Computed values

| crystal | symmetry | system | method | remark | result |
|---|---|---|---|---|---|
| Cd2MnS3 | P63mc | - | DFT-PBEsol | not the ground state | calculated VBM–CBM gap 0.3 eV |
| BaCaSb2N2 | P-4m2 | - | r²SCAN+SOC | - | volume per atom 22 A^3/atom |
| Li5TaO5 | C2/m, No. 12 | - | rev-vdW-DF2 | doubtful: it includes the strain energy of another functional's geometry | heat of formation -2.5 eV/atom |
| TiAl3-type Pd3In | I4/mmm | +2.25% uniaxial strain along [110], other dimensions held | DFT-PBEsol | - | lowest zone-centre optic mode frequency (negative when imaginary) 130.5 cm⁻¹ |
| YSeF | P4/nmm | - | DFT-PBEsol | - | harmonic average of the effective mass of holes over crystal directions 0.411 m_e; GH 54.92 GPa; polycrystalline Young's modulus (Hill) 139.6 GPa; c11 168.1 GPa; c12 72.08 GPa |
| TiV2TaC4 | R3m, No. 160 | - | DFT-HSE06 | - | electronic density of states near the Fermi level (within about 0.2 eV) 0.309 states/eV per atom |
| NaIBr2 | R-3m, No. 166 | - | DFT-r2SCAN | - | lowest zone-centre optic mode frequency (negative when imaginary) 55.67 cm⁻¹; direction-averaged optical dielectric constant 3.603; static refractive index n(0) averaged over directions 1.898 |
| LaYTl2Te4 | P2/m, No. 10 | - | PET-MAD-S 1.6 (machine-learned potential) | - | volume per atom 37 A^3/atom |